DFT results

C on Si's site with added H near the interface of HfO2 on Si(001), 3.2 Å into the Si from interface 1, the upper (001) face of Si against HfO2 / r2SCAN meta-GGA (remark: one site in one model; the passivant doesn't stay bonded at the defect; its depth differs with its charge; not checked against measurements) / H detachment energy to a free atom (electron chemical potential at the Si valence band top, positive if bound): 3.12 eV / binding energy relative to an isolated H atom with the Fermi level at Si midgap (positive = bound): 2.74 eV / E$_{bind}$ (isolated H atom reference, E$_{F}$ = E$_{CBM}$(Si), > 0 if bound): 2.37 eV
C_O-H complex near the a-Al$_{2}$O$_{3}$/a-InGaZnO$_{4}$ interface, z = 1.2 Å into amorphous InGaZnO$_{4}$, with z = 0 at interface 1 / HISS (remark: one site in one model; a nearby site is lower; a lower state of another sort isn't counted; includes a wider rearrangement of the stack; an unsure charge correction; the passivant doesn't stay bonded at the defect; its depth differs with its charge; not checked against measurements) / energy required to remove the H atom to a free neutral atom at fixed defect charge +5: 5.18 eV
dangling bond on a Ga atom bonded to three N, with H added, near the interface of SiO$_{2}$ on GaN(1$\bar{1}$00), 0.6 Å deep in GaN, measured from interface 1 / HISS (remark: one site in one model; a lower structure may be missing; the passivant doesn't stay bonded at the defect; the defect moves or rebonds away from this site; its depth differs with its charge; not checked against measurements) / energy required to remove the H atom to a free neutral atom at fixed defect charge +1: 1.72 eV
N_O+H near the a-SiO$_{2}$/a-InGaZnO$_{4}$ interface (model 2), z = 1.5 Å into amorphous InGaZnO$_{4}$, with z = 0 at interface 1 / HISS (remark: one site in one model; includes a wider rearrangement of the stack; a lower state of another sort isn't counted; an unsure charge correction; the passivant doesn't stay bonded at the defect; a nearby site is lower; its depth differs with its charge; not checked against measurements) / hydrogen binding energy (positive when bound, relative to the free atom) for E$_{F}$ at the top of the valence band of amorphous InGaZnO$_{4}$: 5.63 eV
O on N's site with added H near the interface of Al2O3 on Al0.25Ga0.75N(0001), interface 1 (Al$_{2}$O$_{3}$ on Ga-polar Al$_{0.25}$Ga$_{0.75}$N(0001)), 3.6 Å into the Al$_{0.25}$Ga$_{0.75}$N / HSE06 hybrid DFT (remark: one site in one model; the passivant doesn't stay bonded at the defect; not checked against measurements) / energy required to remove the H atom to a free neutral atom at fixed defect charge +1: -0.60 eV
nitrogen-vacancy–hydrogen complex near the interface of Si$_{3}$N$_{4}$-capped polar GaN, interface 1 (Si$_{3}$N$_{4}$ on Ga-polar GaN(0001)), 1.4 Å into the GaN / HSE06 hybrid DFT (remark: one site in one model; the defect moves or rebonds away from this site; the passivant doesn't stay bonded at the defect; its depth differs with its charge; not checked against measurements) / energy required to remove the H atom to a free neutral atom at fixed defect charge -1: 2.12 eV / E$_{b}$ vs. free H atom (E$_{F}$ = E$_{c}$ of GaN, > 0 if bound): 2.25 eV
C on Si's site with added H near the interface of nitrided SiO2 on the polar faces of 4H-SiC, 3.2 Å into 4H-SiC from interface 1, Si face (0001) of 4H-SiC against nitrided SiO$_{2}$ / r2SCAN meta-GGA (remark: one site in one model; not checked against measurements) / energy required to remove the H atom to a free neutral atom at fixed defect charge -1: 3.46 eV / BE w.r.t. free H atom (positive = bound, E$_{F}$ at 4H-SiC CB edge): 3.46 eV
O dangling bond (backed by one Al) with added H near the interface of amorphous Al2O3 on monolayer MoS2, z = 0.3 Å into amorphous Al$_{2}$O$_{3}$, with z = 0 at interface 2 / HISS (remark: one site in one model; includes a wider rearrangement of the stack; the carrier is trapped on other atoms nearby; a lower structure may be missing; a form with H as a separate proton is probably lower; not checked against measurements) / energy required to remove the H atom to a free neutral atom at fixed defect charge 0: 4.93 eV